SiO$_{2}$ (amorphous, dried, strained and exposed Si, free OH: 1.4/nm²), C atom (bonded to 2 C and S) of intact adsorbed PhSH, coverage 0.69 × 10¹⁴ cm⁻² by HSE06 ΔSCF on r²SCAN+rVV10 geometries (remark: not checked against measurements; one small patch, and a learned potential made the glass; the surface is metastable, as it has a lower form) -> core-level C 1s binding-energy shift (relative to C bonded to 2 C and S in gaseous PhSH) 0.60 eV